Computed values

transition-state theory on rev-vdW-DF2//r2SCAN+rVV10 (no better than guessing on published processes) gives the initial uptake of (cyclopentadienyl)tris(dimethylamido)hafnium after the inhibitor thiophene (100 Pa; a layer with a one-molecule gap in each cell wherever it stays) on pristine Ru(0001) compared to a-HfO2 with a surface OH density of 6.7 per nm² (precursor supplied at 10 Pa) (remark: this method missed its lab check on sticking probabilities; first steps on ideal surfaces, not a film's selectivity; one patch of a glass that a learned potential made; this approach missed its lab check on selectivity; uptake on Ru(0001) may be too high) a log10 uptake rate on Ru(0001) minus log10 uptake rate on HfO2 at 150 °C of -2.6, a log10 uptake rate on Ru(0001) minus log10 uptake rate on HfO2 at 250 °C of -4.2 and a log10 uptake rate on Ru(0001) minus log10 uptake rate on HfO2 at 350 °C of -4.9.